Compound	Space group	System	Functional	Theoretical band gap [eV]	expt.
InGaP2	P3m1	-1.6% biaxial strain in the (0001) plane	GW (G₀W₀@LDA)	1.2	unstrained InGaP2 (phase not stated): band gap 1.8 eV